Calculated properties

| Formula | Case | Method | Remark | Vacuum level of the positively polarized surface relative to the negatively polarized surface [eV] |
|---|---|---|---|---|
| free-standing (101) slab of polar orthorhombic (Pca21) Hf0.5Zr0.5O2 with 8 cation layers | 3 H2O adsorbed for every 37 Å² of each face, alternately stacked Hf and Zr planes, polar direction parallel to c | LDA on r²SCAN+rVV10 geometries | not checked against measurements; it may have no barrier to the lower form; sensitive to the arrangement of H; only metastable | -2.39 |
| a free-standing (011) film of 8 cation layers cut from polar orthorhombic (Pca21) HfO2 | polar axis c, with 4 H2O taken up on each face and 1 × (H⁺ taken off on the positive face and H⁺ added on the negative face) per 37 Å² cell | PBEsol on r²SCAN+rVV10 geometries | not checked against measurements; some molecules are loosely bound and turn easily; sensitive to the arrangement of H | 0.73 |